## vanadium nitride VN [I41md]
HSE06 results
computed lowest direct bandgap: 0.61 eV
computed band-gap energy (incl. SOC): 0.34 eV
computed min. direct gap (incl. SOC): 0.55 eV
observed: VN (NaCl type, Fm-3m): band gap 0 eV (a metal, no gap)

## PdPtBi4 intermetallic [P4/mmm]
r2SCAN+rVV10 results
color coordinate L*: 79
CIELAB red-green coordinate a*: 2
b* value: -6
CIELAB chroma C*: 6

## Sc6IrZn3 intermetallic [P21/m], recoil-free γ-ray resonance absorption by iridium-193
r2SCAN results
Ir isomer shift δ (vs. Ir metal): 1.97 mm/s

## MoW2Se4S2 [P3m1]
r2SCAN+rVV10 shifted to the HSE06 gap results
computed absorption onset relative to the band gap: 0.79 eV
threshold energy for direct absorption of 10 per micrometer: 2.17 eV
direct absorption coefficient at 589 nm: 8.7 per μm
ideal solar cell efficiency for a 0.5 μm thick absorber with direct absorption only: 13.2 %

## Sc5Ir3 intermetallic [C2/m]
r2SCAN results
minimum scandium–iridium bond distance d_min: 2.69 Å

## ZnP2N4 [R-3]
r2SCAN results
minimum phosphorus–nitrogen bond distance d_min: 1.62 Å
minimum zinc–nitrogen bond distance d_min: 1.97 Å

## yttrium tungsten ruthenium boride Y2WRu5B2 [P4/mbm]
r2SCAN results
mean Y Bader volume: 12.7 Å³
mean W Bader volume: 15.3 Å³
mean Ru Bader volume: 16.9 Å³
mean B Bader volume: 8.4 Å³

## Pt2Ag4Au3 intermetallic [P-1]
r2SCAN results
volume: 16.8 Å³ per atom

## Cs2NaCmBr6 [Fm-3m]
HSE06 results
computed electronic band gap: 5.42 eV

## Fe3Sn2S2 [R-3m]
r2SCAN results
Fe atomic magnetic moment μ(Fe): 2.55 μB

## cobalt iron fluoride CoFeF4 [P21/c]
r2SCAN+U results
dE_g/dP: -6.5 meV/GPa
computed change in band gap per unit volumetric strain: 0.73 eV
computed direct-gap volume deformation potential aV: 0.65 eV
log-log slope of magnetic moment versus volume: 0.06
hydrostatic bulk modulus: 112 GPa

## C14H16N2 [P21/c]
r2SCAN+rVV10 results
energy above hull (E_hull): 140 meV/atom
cohesive energy: 4.89 eV atom⁻¹
mass density: 1.31 g/cm^3